Computed values

compound; space group; system; functional; remark; result
NaHgF3; R3c; -; HSE06; -; conduction-band effective mass 0.49 m0
Sr4RhAg3; R-3m; -; PBEsol; -; ΔHf -0.18 eV per atom
trigonal Al₂TaTi₃N₂; #164; P3̄m1 site ordering, fraction of unlike pairs = 17%; r2SCAN; -; "mass density 6.356 g/cm³; mean NN distance 2.275 angstrom; cell parameter a 2.984 angstrom; c 27.55 angstrom"
trigonal ZnCoBa₂O₂S₂; #156; lattice fixed to that of Sr₂CoZnO₂S₂; B3PW91; -; "highest spin moment of any atom 2.526 Bohr magnetons; median energy of optical transitions 9.636 eV"
rhombohedral MnTeS₂; #166; (0001)-plane biaxial strain: +1%; PBEsol; -; "cell parameter a 3.384 angstrom; c 23.38 angstrom; mass density 5.301 g/cm³; mean NN distance 2.397 angstrom; minimum first-shell coordination distance d_min of S 2.306 angstrom; longest S bond length in the first coordination shell 2.306 angstrom"
rhombohedral Zr₅Hf₂C₃N₄; #160; P = 12 GPa; BEEF-vdW; -; electronic DOS in a window of about ±0.4 eV centered on the Fermi energy 0.239 states/eV per atom
InSnSb; R3m; -; PET-OMAD-S (machine-learned potential); -; ΔHf 0.01 eV per atom
cubic AlFeRu₂; #225; -; LDA; not the ground state; K0 255 GPa